a Ga vacancy near the interface of SiO2 on the polar faces of GaN, 3.3 Å into the GaN from interface 1, the Ga face, (0001), of GaN against SiO2, at a site bonded to 4 N by r2SCAN (remark: one site in one model; a metastable level in HSE06; the defect moves or rebonds away from this site; the same calculation in HSE06 missed its lab check) → (+3/0) charge transition level above the VBM of GaN 0.17 eV
an N vacancy with added F near the interface of Si3N4 on the polar faces of GaN, 3.9 Å into the GaN from interface 1, the Ga face, (0001), of GaN against Si3N4 by HSE06 (remark: one site in one model; a metastable level; this method missed its lab check) → (+2/+1) charge transition level above the VBM of GaN 2.67 eV, (+1/0) charge transition level above the VBM of GaN 2.39 eV